First-principles data

aqueous oxidation of the Si-Si bond of SiH(NH2)2-SiH3 (a cluster model of silicon-rich nitride) by HO2⁻, with 3 extra water molecules treated explicitly, 1 mol L⁻¹ etchant, oxidation via a multistep mechanism / PBE0-D3(BJ)/SMD//B3LYP-D4 (remark: this method missed its lab check; probably overstates the barrier, as another protonated group would leave first) / ΔG‡ at 25 °C (maximum rise in G from the reactants or any prior on- or off-path minimum) 30.5 kJ/mol / log10 of the reaction rate per bond in 1/s from the Eyring equation at 25 °C with 1 M etchant 7.4